AlGaPt2Fe2Ti2 [No. 115] by DFT (r2SCAN) -> electric field gradient V_zz at Fe -0.91 ×10²¹ V/m², (V_xx − V_yy)/V_zz at the Fe site 0.03, electric field gradient V_zz at Ga -0.27 ×10²¹ V/m², (V_xx − V_yy)/V_zz at the Ga site 0.80, Ga NQCC (absolute value) 1.12 MHz, highest NQR transition frequency for Ga 0.617 MHz
Pd6BiTe (palladium bismuth telluride) [No. 123] by DFT (r2SCAN) -> shear modulus 21.1 GPa, Young's modulus 60.2 GPa, Poisson's ratio 0.43, ρ 11.9 g/cm³, bulk modulus B 140 GPa, universal anisotropic index 0.32
Li4V3C6O18 [No. 2] by r2SCAN+U -> per-atom electron population of the occupied V(3d) states 3.2, E_F-referenced center of mass of the occupied V 3d partial DOS -2.51 eV, per-atom electron population of the occupied C(2p) states 1.4, E_F-referenced center of mass of the occupied C 2p partial DOS -8.73 eV, per-atom electron population of the occupied O(2p) states 4.8, E_F-referenced center of mass of the occupied O 2p partial DOS -5.91 eV
K2ThTe3O12 [Pnma] by r2SCAN shifted to the HSE06 gap -> refractive index along the a axis at 589 nm 1.92, index of refraction along b at a wavelength of 589 nm 1.87, refractive index along the c axis at 589 nm 1.89
BaO2 (barium oxide) [No. 14] by hybrid DFT (HSE06) -> computed min. direct gap 4.44 eV, computed band gap in the presence of spin-orbit coupling 4.41 eV
Cs2Ca(CO3)2 [R-3m] by DFT (r2SCAN) -> CBM effective mass 1.10 m0
CsNaZn3O4 (cesium sodium zinc oxide) [No. 8] by hybrid DFT (HSE06) -> computed min. direct gap 3.13 eV, computed band gap in the presence of spin-orbit coupling 3.13 eV
ordered ScSe0.25S0.75 [No. 65] by DFT (r2SCAN) -> ħω_p (intraband, unscreened) 4.04 eV, smallest eigenvalue of the unscreened plasma frequency tensor 3.32 eV, lowest bulk plasmon energy 2.74 eV, transparency window width above the plasmon energy 0.00 eV, plasmonic figure of merit −ε′/ε″ at 633 nm 1.2, solar absorptance of an opaque sample 38 %
ZnBaSbH [No. 156] by r2SCAN shifted to the HSE06 gap -> refractive index for 589 nm light polarised normal to the c axis 4.42, refractive index along the c axis at 589 nm 3.22
RaOs2F12 (radium osmium fluoride) [No. 2] by r2SCAN+rVV10 shifted to the HSE06 gap -> lowest photon energy with direct absorption coefficient α_dir ≥ 1 μm⁻¹ 3.72 eV, computed onset–gap separation (E_onset − E_gap) 0.05 eV, lowest photon energy with direct absorption coefficient α_dir ≥ 10 μm⁻¹ 6.20 eV, absorption coefficient at 589 nm from direct transitions 0.00 per μm, η_max of an ideal 0.5 μm thick solar cell (direct transitions only) 0.5 %
Pd2SbTe2 [P63/mmc] by r2SCAN+rVV10 -> computed band gap in the presence of spin-orbit coupling 0.00 eV
tantalite-(Mn) (Ta2MnO6) by r2SCAN+U shifted to the HSE06 gap -> refractive index in the long-wavelength limit 2.13, high-frequency dielectric constant 4.52, n at 589 nm 2.18, Δn(λ → ∞) 0.047, birefringence Δn at 589 nm 0.055, ν_d 27 [observed: size of the birefringence = 0.15 (manganotantalite, single crystal, at 589 nm)]